Computed values

Within hybrid DFT (HSE06), SrTeO3 (P21/c) is found to have a calculated band gap of 4.99 eV.
Within Boltzmann equation in r²SCAN+rVV10, GaGeSe (R-3m) is found to have a coherence fraction κC/(κP + κC) at 300 K from r2SCAN BTE calculations of 0.32 %, a κL,max/κL,min at 300 K (r2SCAN, BTE) of 8.99, a 300 K lattice thermal conductivity (LTC) in the lowest-κ direction from r2SCAN Boltzmann transport calculations of 2.19 W/m·K, an average relative linewidth ⟨Γ/ω⟩ at 300 K from the r2SCAN phonon Boltzmann equation of 0.63 %, an isotropic average of the lattice thermal conductivity tensor at 300 K (Boltzmann transport, r2SCAN meta-GGA) of 13.87 W/m·K and an average lattice thermal conductivity at 300 K for a grain size of 20 nm (r2SCAN+rVV10) of 3.34 W/m·K.